Within r2SCAN meta-GGA, BRuTi (Pbam) is found to have a Bader volume averaged over Ti sites of 8.6 Å³, a Bader volume averaged over Ru sites of 16.5 Å³ and a Bader volume averaged over B sites of 9.2 Å³.